Computed values

crystal	symmetry	system	theory	result
PtCo3N	Pm-3m, #221	-	MACE-MPA-0 (machine-learned potential)	lowest optical phonon at the zone centre (negative if imaginary) 88.38 cm⁻¹
SnAu2Ba2	Immm, #71	-	HSE06	lowest optical phonon at the zone centre (negative if imaginary) 52.41 cm⁻¹
strontium aluminate	P6_322, #182	constrained to the BaAl2O4 lattice	r2SCAN	lowest optical phonon at the zone centre (negative if imaginary) -98.52 cm⁻¹
CaFe2O4-type strontium indate	-	(010) in-plane biaxial strain of -1%	PBEsol	lowest optical phonon at the zone centre (negative if imaginary) 70.53 cm⁻¹; mean electronic relative permittivity 4.668; long-wavelength refractive index (mean over directions) 2.160
Y3As2Bi	P-3m1	-	HSE06	lowest optical phonon at the zone centre (negative if imaginary) 82.96 cm⁻¹
Ru5TaSi4	P4/mmm, #123	at a pressure of 4 GPa	HSE06	lowest optical phonon at the zone centre (negative if imaginary) -36.46 cm⁻¹
Hg5MgS2Te4	P3m1, #156	-	MACE-MPA-0 (machine-learned potential)	lowest optical phonon at the zone centre (negative if imaginary) 15.01 cm⁻¹
Zn4BeSe3Te2	Imm2, #44	uniaxially strained by -1% along [010]	r2SCAN	lowest optical phonon at the zone centre (negative if imaginary) 47.27 cm⁻¹; mean electronic relative permittivity 6.855; long-wavelength refractive index (mean over directions) 2.618